Calculated properties

When an O atom (bonded to 2 Ga and 1 Zn; 3.29 Å from the defect) at interstitial H (charge -1; as a hydroxyl; nearest metals Ga at 2.4 Å, Ga at 2.5 Å, Zn at 2.5 Å, Ga at 2.8 Å and In at 2.8 Å) in a-InGaZnO4 (cooling rate 3 K/ps) is calculated with LAK on r2SCAN geometries (remark: such values missed their lab check; a learned potential made the glass; the structure isn't a minimum in HSE06; metals trap two of the electrons, and in HSE06 such forms are almost never as stable as charge +1; includes a lasting rearrangement of the glass), the ¹⁷O quadrupole coupling C_Q (eQV_zz/h) is 5.63 MHz.